First-principles data

Formula, Space group, System, Theory, Result, lab value
ZnCdS2, I-42d, at 300 K, DFT (r2SCAN), κ_L along a 11 W/mK; lattice thermal conductivity along [010] 11 W/mK; lattice part of the thermal conductivity along c 9.6 W/mK, -
chalcopyrite CdSnP2, I-42d, at 300 K, r²SCAN+rVV10, κ_L along a 17 W/mK; lattice thermal conductivity along [010] 17 W/mK; lattice part of the thermal conductivity along c 17 W/mK, "thermal conductivity 14 W/(m K) (chalcopyrite, 300 K)"
InLa3O6, Cmc2_1, at 600 K, DFT (r2SCAN), κ_ph 1.8 W/mK; isotopically pure lattice thermal conductivity 1.8 W/mK; polycrystalline lattice thermal conductivity (100 nm grain size) 1.5 W/mK; phonon thermal diffusivity 0.74 mm²/s; C_V 2.41 MJ/(m³ K); mode-heat-capacity-weighted average anharmonic linewidth as a percentage of frequency 6.0, -
CoBa2F6, Cmce, at 300 K, r²SCAN+U, κ_ph 2.5 W/mK; isotopically pure lattice thermal conductivity 2.5 W/mK; polycrystalline lattice thermal conductivity (100 nm grain size) 2.1 W/mK; phonon thermal diffusivity 1.1 mm²/s; C_V 2.24 MJ/(m³ K); mode-heat-capacity-weighted average anharmonic linewidth as a percentage of frequency 4.1, -
SrLiAs, Pnma, at 300 K, DFT (r2SCAN), κ_ph 2.5 W/mK; isotopically pure lattice thermal conductivity 2.5 W/mK; polycrystalline lattice thermal conductivity (100 nm grain size) 2.0 W/mK; phonon thermal diffusivity 1.5 mm²/s; C_V 1.65 MJ/(m³ K); mode-heat-capacity-weighted average anharmonic linewidth as a percentage of frequency 2.2, -
MgS, R3m, at 600 K, DFT (r2SCAN), κ_L along a 15 W/mK; lattice thermal conductivity along [010] 15 W/mK; lattice part of the thermal conductivity along c 14 W/mK, -
alpha-beryllium monoxide, -, at 300 K, DFT (r2SCAN), κ_L along a 380 W/mK; lattice thermal conductivity along [010] 380 W/mK; lattice part of the thermal conductivity along c 380 W/mK, "thermal conductivity 370 W/(m K) (bromellite, in the basal plane), thermal conductivity 260 W/(m K) (wurtzite)"
Sr2TiO9P2, Cc, at 300 K, DFT (r2SCAN), κ_ph 2.1 W/mK; isotopically pure lattice thermal conductivity 2.1 W/mK; polycrystalline lattice thermal conductivity (100 nm grain size) 1.9 W/mK; phonon thermal diffusivity 0.90 mm²/s; C_V 2.34 MJ/(m³ K); mode-heat-capacity-weighted average anharmonic linewidth as a percentage of frequency 2.9, -
BiScO3 (bismuth scandium oxide), R-3, at 300 K, DFT (r2SCAN), κ_L along a 2.7 W/mK; lattice thermal conductivity along [010] 2.7 W/mK; lattice part of the thermal conductivity along c 2.2 W/mK, -
ZnBa2Se2F2, P-4m2, at 300 K, DFT (r2SCAN), κ_ph 3.6 W/mK; isotopically pure lattice thermal conductivity 3.6 W/mK; polycrystalline lattice thermal conductivity (100 nm grain size) 2.7 W/mK; phonon thermal diffusivity 2.1 mm²/s; C_V 1.68 MJ/(m³ K); mode-heat-capacity-weighted average anharmonic linewidth as a percentage of frequency 1.8, -
Al2SrGe2O8, P-3, at 300 K, DFT (r2SCAN), κ_L along a 5.1 W/mK; lattice thermal conductivity along [010] 5.1 W/mK; lattice part of the thermal conductivity along c 4.0 W/mK, -
Th2Rb2S5, Cmce, at 300 K, r²SCAN+rVV10, κ_ph 1.7 W/mK; isotopically pure lattice thermal conductivity 1.7 W/mK; polycrystalline lattice thermal conductivity (100 nm grain size) 1.2 W/mK; phonon thermal diffusivity 1.2 mm²/s; C_V 1.42 MJ/(m³ K); mode-heat-capacity-weighted average anharmonic linewidth as a percentage of frequency 3.5, -
zircon-type holmium vanadate, -, at 600 K, DFT (r2SCAN), κ_L along a 3.8 W/mK; lattice thermal conductivity along [010] 3.8 W/mK; lattice part of the thermal conductivity along c 4.8 W/mK, -
HfNaCsO3, Cmcm, at 300 K, DFT (r2SCAN), κ_L along a 3.6 W/mK; lattice thermal conductivity along [010] 2.3 W/mK; lattice part of the thermal conductivity along c 6.2 W/mK, -
Cr3InZn2S8, R-3m, at 300 K, DFT (r2SCAN), κ_ph 11 W/mK; isotopically pure lattice thermal conductivity 12 W/mK; polycrystalline lattice thermal conductivity (100 nm grain size) 4.8 W/mK; phonon thermal diffusivity 5.8 mm²/s; C_V 1.96 MJ/(m³ K); mode-heat-capacity-weighted average anharmonic linewidth as a percentage of frequency 0.99, -
Zr3GeO8, I-42m, at 300 K, DFT (r2SCAN), κ_ph 4.6 W/mK; isotopically pure lattice thermal conductivity 4.6 W/mK; polycrystalline lattice thermal conductivity (100 nm grain size) 3.8 W/mK; phonon thermal diffusivity 1.7 mm²/s; C_V 2.77 MJ/(m³ K); mode-heat-capacity-weighted average anharmonic linewidth as a percentage of frequency 2.3, -